compound  symmetry  method  result
Sr2TaIr4Ge3  P-4m2  r2SCAN meta-GGA  single-crystal elastic constant C11 190 GPa; single-crystal elastic constant C12 117 GPa; single-crystal elastic constant C13 94.9 GPa; single-crystal elastic constant C33 180 GPa; single-crystal elastic constant C44 64.2 GPa; single-crystal elastic constant C66 72.8 GPa
O'3-NaNiO2  C2/m  r2SCAN+U  single-crystal elastic constant C46 21.8 GPa
CuHgInTe3  Cm  r2SCAN+rVV10  single-crystal elastic constant C46 -5.9 GPa
Co2Fe3V(PO4)6  P1  r2SCAN+U  single-crystal elastic constant C45 -6.0 GPa; single-crystal elastic constant C46 1.0 GPa; single-crystal elastic constant C56 8.9 GPa
MgSnSe2  R-3m  r2SCAN meta-GGA  single-crystal elastic constant C11 96.3 GPa; single-crystal elastic constant C12 37.4 GPa; single-crystal elastic constant C13 42.1 GPa; single-crystal elastic constant C33 97.1 GPa; single-crystal elastic constant C44 38.4 GPa; single-crystal elastic constant C14 7.6 GPa
Pd5Au2Al  I4/mmm  r2SCAN meta-GGA  single-crystal elastic constant C11 202 GPa; single-crystal elastic constant C12 156 GPa; single-crystal elastic constant C13 165 GPa; single-crystal elastic constant C33 202 GPa; single-crystal elastic constant C44 77.5 GPa; single-crystal elastic constant C66 52.4 GPa
La2ScHfAs4  P2/m  r2SCAN meta-GGA  single-crystal elastic constant C11 155 GPa; single-crystal elastic constant C12 45.7 GPa; single-crystal elastic constant C13 62.4 GPa; single-crystal elastic constant C22 154 GPa; single-crystal elastic constant C23 62.5 GPa; single-crystal elastic constant C33 149 GPa
Ca2Ti7O16  R-3  r2SCAN meta-GGA  single-crystal elastic constant C15 -32.8 GPa
La2NiSi2  C2/m  r2SCAN meta-GGA  single-crystal elastic constant C46 -5.8 GPa
YAu2(SO4)4  C2/m  r2SCAN meta-GGA  single-crystal elastic constant C46 5.9 GPa
MgAg3Sn  Cmcm  r2SCAN meta-GGA  single-crystal elastic constant C11 105 GPa; single-crystal elastic constant C12 75.9 GPa; single-crystal elastic constant C13 53.9 GPa; single-crystal elastic constant C22 85.2 GPa; single-crystal elastic constant C23 71.7 GPa; single-crystal elastic constant C33 109 GPa
Ca2LaIrO6  P21/c  r2SCAN meta-GGA  single-crystal elastic constant C46 2.7 GPa